| compound | symmetry | case | method | volume [A^3/atom] |
|---|---|---|---|---|
| Fe₂CoPdNi₄ | P4/mmm | - | SevenNet-0 (machine-learned potential) | 11.6 |
| Sc4FeCu3 | Pmmm | - | PBEsol | 16.0 |
| In₃GaP₂As₂ | Cmm2 | - | PBEsol | 25.3 |
| Tm₃PbC | Pm3̄m | - | PBEsol | 22.4 |
| MnFeCo₃Ni₃ | P4mm | - | PET-OMat-S (machine-learned potential) | 11.1 |
| TiAl₇ | Fm3̄m | +1% biaxial strain in the (001) plane | LDA | 15.5 |
| TiCu5Au4 | C2/m | - | SevenNet-0 (machine-learned potential) | 14.9 |
| AuPd3 | Cmmm | at 6 GPa | MACE-MPA-0 (machine-learned potential) | 15.5 |